| Crystal | Case | Method | Remark | Saddle-point energy relative to the isolated neutral passivated site and a hole at the top of the Si valence band [eV] | Final-state energy relative to the neutral passivated site and a hole at the Si valence-band maximum [eV] |
|---|---|---|---|---|---|
| near-interface Si dangling bond with three Si back-bonds at HfSiO4/Si(001) | 0.5 Å into the Si from interface 2, the lower (001) face of Si against HfSiO4, total charge +1, reaction: Si-H → bare Si + H in a nearby bond | HISS | one path at one site in one model; the same calculation in HSE06 missed its lab check | 2.26 | 1.60 |